DFT results

baddeleyite-type hafnium oxide, interstitial Ta (Taᵢ), M_tot = 1 μ_B at q = 0, M_tot = 0 μ_B at q = -1
functional: DFT-HSE06
remark: the host also self-traps holes; such values missed their lab check
emission FWHM at 0 K for hole capture in charge state -1: 0.42 eV

amorphous Al2O3 on amorphous SiO2, O vacancy (charge 0; 1.7 Å into the amorphous SiO2 from the interface; nearest its centre are Si at 1.4 Å, Si at 1.4 Å and O at 2.2 Å) in a stack
functional: PBEsol on HSE06 geometries
remark: atoms' shifts narrowly missed their lab check; one small model of the interface
defect-induced initial-state Si 2p binding-energy shift averaged over 2 atoms 1.4 Å from the defect center: -0.20 eV
initial-state contribution to the defect-induced O 1s binding-energy shift of an atom 2.2 Å from the defect's center: 0.14 eV
initial-state contribution to the defect-induced O 1s binding-energy shift of an atom 2.4 Å from the defect's center: 0.02 eV
defect-induced ΔE_B(O 1s) (initial state, one atom 2.5 Å from the defect center, lower of 2 distinct values there): -0.04 eV
defect-induced chemical shift of the oxygen 1s binding energy (initial state, one atom, higher-valued of 2 environments at 2.5 Å from the defect centre): 0.04 eV
initial-state contribution to the defect-induced O 1s binding-energy shift of an atom 2.6 Å from the defect's center: -0.05 eV

gas-phase reaction Ru(C2H5)Cp(CO)2 + cyclo[OSiH2OSiH2] → Ru(OSiH2OSiH2CH2CH3)Cp(CO)2, second reactant: a molecular model of a siloxane ring of two Si; surface modeled: silica
functional: ωB97X-D3(BJ)
Hirshfeld atomic charge q(Ru) in the product: 0.40 e
q_Hirshfeld(Si) at the reaction site in the product: 0.39 e

rutile TiO2 with 1 Be for Ti and 1 W for Ti in 8 formula units, lowest arrangement found, stress-free, space group P1
functional: r²SCAN+rVV10
remark: not checked against measurements; the rutile cell is partly reconstructed
CN_eff(W): 5.4
Δr_max(W) from the ideal site: 0.17 Å
average distance from Be to its bonded neighbors: 1.636 Å
minimum first-shell bond length R_min of Be: 1.570 Å
CN_eff(Be): 3.7
Δr_max(Be) from the ideal site: 1.52 Å